compound & symmetry & system & method & remark & result \\
\hline
double perovskite MgLa₂GeO₆ & - & barium substitutional on lanthanum, on 1 of 6 sublattice sites & DFT-LDA & doubtful: the moment doesn't fit the electron count, so bands are partly filled on this k-mesh & net spin moment of the cell 0.855 μB; largest spin moment on one atom 0.144 μB \\
In3GaSbAs3 & Pm & - & HSE06 hybrid DFT & doubtful: the cell and its end members may not have kept one structure & energy of mixing from In3GaAs4 and In3GaSb4 in the Amm2 structure 25.48 meV/atom \\
alpha-Np & - & (001) surface, thickness t = 5.9 Å & HSE06 hybrid DFT & - & work function 2.9 eV \\
Al1 Co2 Si2 & P-3m1 & - & DFT-LDA & - & density of states within about 0.4 eV of the Fermi level 0.316 states/eV per atom \\
Br6 Cs2 Hg1 Pt1 & I4/mmm & (100) surface, thickness t = 11.7 Å & r2SCAN meta-GGA & - & electron affinity 4.5 eV \\
Sb1 Sc5 Se5 & - & (100) slab, roughly 12 angstroms thick, using the ordered phase's crystallographic axes, outermost scandium atoms replaced by indium & GGA-PBEsol & - & density of states within about 0.2 eV of the Fermi level 0.192 states/eV per atom \\
Au1 In1 Te3 Zr1 & P2₁/m & (010) surface, thickness t = 8.1 Å & HSE06 hybrid DFT & - & ionization energy 5.2 eV \\
Hg1 Pb7 Te8 & Pmmm & - & GGA-PBEsol & - & computed gap between filled and empty levels 0.033 eV \\